- Li2BaSiO4 (space group I-42m), -2% biaxial strain in the (100) plane: r2SCAN calculated band gap 5.48 eV